1. TlUO₃ in Pm3̄m: HSE06 calculated energy gap 3.58 eV